When titanium on the Ru sublattice at the Σ3 (112)[1$\bar{1}$0] symmetric tilt grain boundary in RuAl with the CsCl structure (number of solute atoms per unit GB area = 1.15 nm⁻²) is calculated with r2SCAN, the shortest Ti–Ru interatomic distance is 2.36 Å, the shortest Ti–Al interatomic distance is 2.63 Å, the Q$_{Bader}$ of solute Ti is 1.28 e and the change in grain boundary normal expansion with respect to the clean boundary is 0.02 Å. We ran r2SCAN on Ti at the (20-21)[1-210] symmetric tilt grain boundary in hcp Ru (substituting for Ru, 1.39 solute atoms per nm²) and found that its shortest Ti–Ru interatomic distance is 2.69 Å, its Q$_{Bader}$ of solute Ti is 1.47 e and its change in grain boundary normal expansion with respect to the clean boundary is 0.02 Å.